Calculated properties

We ran r²SCAN+rVV10 on La₈As₃NSe₄ (space group R-3m, no. 166) and found that its ⟨q_Bader⟩(La) is 1.61 e, its ⟨q_Bader⟩(As) is -1.78 e, its ⟨q_Bader⟩(N) is -1.88 e and its ⟨q_Bader⟩(Se) is -1.42 e.

We ran DFT-r2SCAN on La₂Pd₄Ga₃Al (space group P-4m2, no. 115) and found that its magnitude of the Al quadrupole coupling constant is 2.54 MHz and its highest Al NQR frequency is 0.763 MHz.

We ran DFT-HSE06 on Li₂ThS₃ (space group C2/m, no. 12) and found that its calculated Eg (direct) is 3.40 eV, its calculated Eg (with SOC) is 3.32 eV and its calculated smallest same-k valence-to-conduction gap with SOC is 3.40 eV.

When HfPd₉Ga₂ (space group P4/mmm, no. 123) is calculated with DFT-r2SCAN, the volume is 15.1 Å³/atom.

When NiRhCuZn (space group F-43m, no. 216) is calculated with DFT-r2SCAN, the incompressibility is 188 GPa.

When ScHf₂Zr₃N₆ (space group C2/m, no. 12) is calculated with DFT-r2SCAN, the elastic constant C44 is 194 GPa, the elastic constant C55 is 192 GPa, the elastic constant C66 is 167 GPa, the elastic constant C15 is -34.6 GPa, the elastic constant C25 is 37.2 GPa and the elastic constant C35 is -1.5 GPa.

We ran DFT-r2SCAN on TiMnB (space group P-62m) and found that its ε1 at 633 nm is 1.5 and its ε″(633 nm) is 24.

When SrRh₆Si₄ (space group P-6m2, no. 187) is calculated with DFT-r2SCAN, the ρλ along the worst axis is 22.7 ×10⁻¹⁶ Ω m².